We ran RPBE//rev-vdW-DF2 on the reaction Ru(EtCp)(dmpd)* + O* → Ru(EtCp)* + CH3C(CH2)CHC(CH3)CH2O* on Ru(10-11) (dmpd: 2,4-dimethylpentadienyl) (remark: this method puts whole depositions too far uphill) and found that its reaction energy for separately adsorbed reactants and products is -1.90 eV.

We ran RPBE//rev-vdW-DF2 on the reaction SiF2N(CH3)2* → SiFN(CH3)2* + F* on Ni/Si-terminated NiSi(010) (axes b < a < c) (remark: not checked against measurements) and found that its reaction energy for separately adsorbed reactants and products is -0.51 eV.

When the reaction Al(CH3)2* + RhCl(CO)2* → Al(CH3)2Cl* + Rh(CO)2* on Rh(100) is calculated with RPBE//rev-vdW-DF2 (remark: this method puts whole depositions too far uphill), the reaction energy for separately adsorbed reactants and products is -0.30 eV.

When CH dissociation (CH* → C* + H*) on Ir(111) with atomic oxygen preadsorbed at 9.7 nm⁻² (cell cross-section 1.03 nm^2) is calculated with r2SCAN+rVV10//rev-vdW-DF2 (remark: not checked against measurements; the layer rearranges into a higher form than its reference, and a lower one may exist; the search may have missed a lower arrangement of the layer), the reaction energy for separately adsorbed reactants and products is 1.47 eV.

When the reaction O-H* + Ga(NMe2)3 → O-Ga(NMe2)2* + HNMe2 (first ligand exchange) on hydroxyl-covered β-Ga2O3(010) surface bearing 5.8 terminal and 5.8 bridging OH groups nm⁻² (periodic surface cell, 1.37 nm²) is calculated with rev-vdW-DF2//r2SCAN+rVV10 (remark: not checked against measurements; other bonds change too), the product-complex energy relative to the separated reactants (products adsorbed, not yet desorbed) is -1.46 eV.

When the reaction (O)2AlCl* + H2O → (O)2Al(OH)* + HCl (co-reactant's ligand exchange; following O-H* + AlCl3 → O-AlCl2* + HCl and then O-H* + O-AlCl2* → (O)2AlCl* + HCl; the grafted Al is bonded to two O and one OH of the surface) on OH-covered a-SiO2 with 4.1 OH sites per nm² (slab area 1.45 nm² per cell) is calculated with HSE06-D3(BJ)//r2SCAN+rVV10 with a ωB97M-V cluster correction (remark: not checked against measurements; one patch of a glass that a learned potential made), the reaction energy from separated reactants to separated products is 0.51 eV, the reaction energy ΔE from non-interacting reactants to adsorbed products, desorption not included is 0.25 eV and the ΔE_des (gaseous product) is 0.26 eV.

When the reaction cyclo[C(CH3)(SiCl2)CHCHCHCH]* → (MeCp)* + SiCl2* on Sc/Si-terminated ScSi(010) (axes c < a < b) is calculated with optB88-vdW//rev-vdW-DF2 (remark: not checked against measurements), the reaction energy for separately adsorbed reactants and products is -1.62 eV.

When the reaction Si3H8* → SiH3SiH2SiH2* + H* on Ru/Si-terminated CsCl-type RuSi(110) precovered with 2.1 tmm per nm² (0.97 nm² cell, tmm: trimethylenemethane) is calculated with rev-vdW-DF2 (remark: not checked against measurements; an adsorbate has partly split; it may split as it lands; the surface itself rearranges), the reaction energy for separately adsorbed reactants and products is -0.20 eV.

We ran RPBE//rev-vdW-DF2 on the reaction SiF3CH3* → SiF2CH3* + F* on Si-terminated Mo5Si3(110) (remark: not checked against measurements) and found that its reaction energy for separately adsorbed reactants and products is 0.24 eV.

When the reaction SiH2(NEt2)2 → SiH2(NEt2)* + NEt2* (dissociative adsorption) on bare β-Si3N4(0001) (slab area 1.50 nm² per cell) is calculated with RPBE//r2SCAN+rVV10 (remark: not checked against measurements; other bonds change too), the energy of reaction from isolated reactants to product is -2.68 eV.

When the reaction NH2* + H* → NH3(g) (recombinative desorption) at two neighbouring top atoms (In-NH2 and In-H) on H-passivated InN(0001), except at the reaction site (three out of four top-layer atoms carry H, 1.30 nm² simulation cell) is calculated with HSE06-D3(BJ)//r2SCAN+rVV10 (remark: not checked against measurements; a structure isn't fully relaxed; its electronic state is in doubt; the surface rearranged as it relaxed), the reaction energy with products still adsorbed is -0.10 eV and the energy required to desorb the gaseous product is 1.44 eV.

When the reaction Hf(CH2)(CH3)Cp2* → Hf(CH3)Cp2* + CH2* on Hf/N-terminated HfN(100) is calculated with r2SCAN+rVV10//rev-vdW-DF2 (remark: this method puts whole depositions too far uphill), the reaction energy for separately adsorbed reactants and products is 0.13 eV.

When loss of one F atom from adsorbed AlH2F to the surface, forming AlH2* and F*, on Al-terminated NiAl(100) is calculated with optB88-vdW//rev-vdW-DF2 (remark: this method puts whole depositions too far uphill), the reaction energy for separately adsorbed reactants and products is -0.15 eV.

We ran r2SCAN+rVV10//rev-vdW-DF2 on the elementary step SiICH3* → SiCH3* + I* on the Si-terminated (210) surface of HfSi (cell with b < c < a) (remark: not checked against measurements) and found that its reaction energy for separately adsorbed reactants and products is 0.16 eV.

When CH3CHCHC(CH3)O* dissociating to CH3CCHC(CH3)O* + H* on Al/Cu-terminated η2-CuAl(001) (b < c < a) is calculated with rev-vdW-DF2 (remark: not checked against measurements), the reaction energy for separately adsorbed reactants and products is 0.89 eV.

We ran r2SCAN+rVV10 on the etch step (*Si)2(*SiH)SiH + F2(g) → (*Si)(*SiH)SiHF + *SiF (F2 breaking the Si-Si back bond; doped with As; As in place of a subsurface Si, two bonds from the site) on dimerized Si(100)-(2×1) with one terminal Si-H bond per dimer atom (supercell cross-section 1.18 nm²) (remark: not checked against measurements; a state is metallic, and so sensitive to the k-mesh; for very heavy doping, and the dopant's effect is uncertain by about 0.1 eV) and found that its E(product) − E(separated reactants) is -6.84 eV.

When the reaction Al-O + H2 → Al-H + H-O of one molecule with one Al-O bond in a-Al2SiO5 (one representative bond, d(Al–O) = 1.74 Å, forming ∠Al–O–Al = 100° and 129°, attacked Al bound to 4 O, leaving O to 3 Al) is calculated with r2SCAN on r2SCAN+rVV10 geometries (remark: the same calculation in r2SCAN+rVV10 missed its lab check on reaction energies; a learned potential made the glass; other bonds change too; the search is unsure in glasses with a metal; the attacked bond doesn't fully break), the ΔE_rxn (vs. free molecule + empty glass, negative = favourable) is 2.35 eV.

When the reaction H* + H* → H2(g) (recombinative desorption) at two top atoms that face each other across a trough (Al-H and N-H) on AlN (10-10) surface, otherwise clean (periodic surface cell, 1.23 nm²) is calculated with RPBE//r2SCAN+rVV10 (remark: not checked against measurements), the reaction energy with products at infinite separation is 1.11 eV, the reaction energy with products still adsorbed is 1.05 eV and the energy required to desorb the gaseous product is 0.05 eV.

When the reaction Si-N + H2 → Si-H + H-N of one molecule with one Si-N bond in a-Si4O5N2 (for one 1.84 Å Si–N bond giving a low transition state and a low product, where the attacked Si has 3 O and 1 N nearest neighbours and the leaving N has 3 Si at 110° and 142° to the bond) is calculated with rev-vdW-DF2 on r2SCAN+rVV10 geometries (remark: the same calculation in r2SCAN+rVV10 missed its lab check on reaction energies; a learned potential made the glass), the ΔE_rxn (vs. free molecule + empty glass, negative = favourable) is -1.06 eV.

When the elementary step SiHCl3* → SiHCl2* + Cl* on tetragonal MoSi2(112) (Si termination) with N(CH3)2 pre-adsorbed at 4.0 per nm² (cell cross-section 1.24 nm^2) is calculated with RPBE//rev-vdW-DF2 (remark: not checked against measurements), the reaction energy for separately adsorbed reactants and products is 0.95 eV.

We ran rev-vdW-DF2 on the reaction SiF2CH3* → CH3* + SiF2* on Si/Ti-terminated Ti5Si3(0001) (remark: not checked against measurements; the program warned about an electronic state) and found that its reaction energy for separately adsorbed reactants and products is -0.39 eV.

When the reaction RuH* + H* → Ru* + H2* on Al/Ru-terminated RuAl(110) is calculated with r2SCAN+rVV10//rev-vdW-DF2 (remark: this method puts whole depositions too far uphill; the slab's lower magnetic state isn't used), the reaction energy for separately adsorbed reactants and products is 0.26 eV.

When the reaction O-H* + WF6 → O-WF5* + HF (first ligand exchange) on 4H-SiC(0001), with one OH on each top Si atom (0.98 nm² cell) is calculated with r2SCAN+rVV10 (remark: not checked against measurements; on the hexagonally stacked one of this polytype's two terraces), the reaction energy from separated reactants to separated products is 0.11 eV, the product-complex energy relative to the separated reactants (products adsorbed, not yet desorbed) is -0.22 eV and the energy required to desorb the gaseous product is 0.33 eV.

When the surface reaction HCOOH* + F* ⟶ HCOO* + HF* on the Pt(111) slab is calculated with RPBE//rev-vdW-DF2 (remark: not checked against measurements), the reaction energy for separately adsorbed reactants and products is -0.62 eV.

When the reaction Si-H + HBr → Si-Br + H2 of one molecule with one Si-H bond in Si40C44H60 model of a-SiC:H at 42 at% H (minimum from a search over such bonds) is calculated with r2SCAN+rVV10 (remark: this method missed its lab check on reaction energies; the glass is a bond-switching model), the reaction energy (relative to the gas-phase molecule and pristine glass, by-product in the gas phase, negative if exothermic) is -1.07 eV.

We ran RPBE//rev-vdW-DF2 on the splitting of surface-bound SiF2 into surface-bound SiF and one fluorine adatom on the silicon/titanium-terminated (131) face of C54 TiSi2 (a-axis shortest, c-axis longest) (remark: not checked against measurements) and found that its reaction energy for separately adsorbed reactants and products is -0.43 eV.

When ZrHBr3* + H* ⟶ ZrBr3* + H2* on the Al-terminated (110) slab of ZrAl3 in the D0₂₃ structure is calculated with rev-vdW-DF2 (remark: this method puts whole depositions too far uphill), the reaction energy for separately adsorbed reactants and products is 1.02 eV.

We ran rev-vdW-DF2 on the formation of COOH* and H* from HCOOH* on the Mo(110) slab with Cp preadsorbed at a surface density of 2.3 nm⁻² (cell cross-section 1.75 nm^2) (remark: not checked against measurements) and found that its reaction energy for separately adsorbed reactants and products is -0.54 eV.

We ran r2SCAN+rVV10 on the reaction Si-O + CH3OH → Si-OCH3 + H-O of one molecule with one Si-O bond in amorphous SiOCN containing 11 atomic percent hydrogen (modeled as Si40O40N18C10H14) (at one 1.68 Å bond picked for a low product, with the attacked Si bonded to 2 O, 1 N and 1 C, and the leaving O to 2 Si at an angle of 153° to the bond) (remark: this method missed its lab check on reaction energies; the glass is a bond-switching model) and found that its ΔE_rxn (vs. free molecule + empty glass, negative = favourable) is -0.93 eV.

We ran optB88-vdW//rev-vdW-DF2 on the reaction Ti(NH3)CpCl* → Ti(NH2)CpCl* + H* on N/Ti-terminated TiN(100) (remark: this method puts whole depositions too far uphill) and found that its reaction energy for separately adsorbed reactants and products is -0.74 eV.

We ran HSE06-D3(BJ)//r2SCAN+rVV10 on the ligand transfer F* + Si(CH3)4 → CH3* + SiF(CH3)3, which hands CH3 to the added Ga atom (originally bonded to 6 F) on GaF3(01-12) with a single GaF3 unit added (2.01 nm^2 surface supercell) (remark: not checked against measurements; a surface atom is also pulled from its site) and found that its final-state energy before desorption, relative to the separated reactants is -2.17 eV.

When the dissociation step *CH2NH2 → *CH2 + *NH2 on the (110) facet of CoSi2 terminated by both Co and Si is calculated with rev-vdW-DF2 (remark: not checked against measurements), the reaction energy for separately adsorbed reactants and products is -0.84 eV.